Crystal, Symmetry, Functional, Remark, Mean Fermi velocity ⟨v_F⟩ [10⁵ m/s]
Hf2RuZn, P4/mmm, HSE06, doubtful, 5.247
BaBi3, Pm-3m, r²SCAN, doubtful, 7.116
PoZr, P6_3/mmc, BEEF-vdW, doubtful, 3.334
SnTe3, P4/mmm, WC+SOC, doubtful, 8.703
CuInSn2, P4/mmm, r2SCAN+SOC, doubtful, 9.197
AuBiSn, F-43m, r2SCAN-L, -, 7.306
GaHfSc2, P4/mmm, MS-PBEl, doubtful, 2.934
HfN, P6_3/mmc, PBEsol, doubtful, 5.315
YScInAl, F-43m, r2SCAN+SOC, doubtful, 3.346
In2Ge, Fm-3m, WC, -, 8.829
AlNb2Ta, P4/mmm, HSE06, doubtful, 4.199
AuAgCuIn, P3m1, HSE06, doubtful, 9.479
MgSc2Fe, P4/mmm, MS1, doubtful, 3.183